DFT results

Crystal & Symmetry & Functional & Result \\
\hline
Sr2Pt6Si & C2/m, no. 12 & r2SCAN meta-GGA & unit-cell parameter a 9.837 Å; unit cell dimension b 5.691 Å; c-axis lattice parameter 6.185 Å; density 13.63 g/cc; average distance from each atom to its closest neighbor 2.583 Å; β (conventional cell) 104.8 ° \\
Mg2YIn3 & Cmmm, no. 65 & DFT (PBEsol) & unit-cell parameter a 4.523 Å; unit cell dimension b 13.81 Å; c-axis lattice parameter 4.411 Å; density 5.807 g/cc; average distance from each atom to its closest neighbor 3.123 Å \\